Calculated properties

## Si-I, interstitial Cr next to a C substitutional, charge 0, spin 2, about Cs symmetry, nucleus: C with 3 Si at 1.91 to 1.94 Å and 1 Cr at 2.08 Å, part of the defect, 2.08 Å from the atom with the most spin
PBEsol on HSE06 geometries results
Voronoi atomic spin population ρ: 0.005 electrons